Calculated properties

compound	space group	case	method	remark	γ_surf [J m⁻²]
ReSTe	F-43m	(001) surface, 10.2 Å film	SCAN	doubtful: it includes the strain energy of another functional's geometry	0.61